At the r²SCAN level, RuAl [Pm-3m, cubic] (under equibiaxial tensile strain in the (110) plane, relaxed along the normal) (remark: run without spin, though a magnetic state lies lower at the highest stress; past the first instability in r2SCAN) shows an in-plane normal stress σ_[001] at σ_max (+ for tension) of 22.3 GPa, a normal stress along the in-plane direction transverse to [001] at the highest stress (tensile positive, compressive negative) of 26.1 GPa, a shortest Ru–Al bond length at peak stress among bonds present in the unstrained crystal of 2.54 Å, a longest Ru-Al distance at maximum stress among pairs that are neighbours in the undeformed lattice of 2.87 Å, a minimum Ru–Ru distance at maximum stress among atoms that are neighbors in the unstrained crystal of 3.03 Å and a maximum Ru-Ru distance at maximum stress among pairs that are neighbors at zero strain of 3.31 Å. At the r²SCAN level, Si [Fd-3m] (in uniaxial strain normal to (111), lateral lattice held) shows an in-plane normal stress σ_[1-10] at σ_max (+ for tension) of 2.93 GPa, a normal stress along the in-plane direction transverse to [1-10] at the highest stress (tensile positive, compressive negative) of 2.93 GPa, a minimum Si–Si distance at maximum stress among atoms that are neighbors in the unstrained crystal of 2.41 Å and a maximum Si-Si distance at maximum stress among pairs that are neighbors at zero strain of 2.78 Å.